r²SCAN+U run on KLiCa2Mn2V4P6O24 (P1) finished: largest local moment = 4.30 μB, magnetic polarization J = 0.00 T, energy gain of the FM state over the most stable alternative spin configuration = -39 meV per magnetic atom
r2SCAN run on Pt2NiCo (P4/mmm) finished: largest local moment = 2.19 μB, magnetic polarization J = 0.82 T, modulus of the electron spin polarization P(EF) = 68 %, energy gain of the FM state over the most stable alternative spin configuration = 34 meV per magnetic atom
r2SCAN run on Pd10NiBi5Te7 (P3m1) finished: largest local moment = 0.65 μB, magnetic polarization J = 0.00 T, modulus of the electron spin polarization P(EF) = 0.00 %, energy gain of the FM state over the most stable alternative spin configuration = -5 meV per magnetic atom
r²SCAN+U run on Co7PbF16 (I422) finished: largest local moment = 2.72 μB, magnetic polarization J = 0.13 T, energy gain of the FM state over the most stable alternative spin configuration = -14 meV per magnetic atom
r2SCAN run on Mo6NbS8 (P1) (remark: the magnetic order is undecided) finished: largest local moment = 0.50 μB, magnetic polarization J = 0.04 T, modulus of the electron spin polarization P(EF) = 88 %, energy gain of the FM state over the most stable alternative spin configuration = 4 meV per magnetic atom
r²SCAN+U run on V4Ga3CuO16 (P2/m) finished: largest local moment = 1.02 μB, magnetic polarization J = 0.00 T, energy gain of the FM state over the most stable alternative spin configuration = -10 meV per magnetic atom
r²SCAN+U run on Cr2Ni8O11 (P-1) finished: largest local moment = 2.41 μB, magnetic polarization J = 0.00 T, energy gain of the FM state over the most stable alternative spin configuration = -60 meV per magnetic atom
r2SCAN run on G-phase Ni16V6Si7 finished: largest local moment = 1.79 μB, magnetic polarization J = 0.12 T, modulus of the electron spin polarization P(EF) = 4 %, energy gain of the FM state over the most stable alternative spin configuration = -30 meV per magnetic atom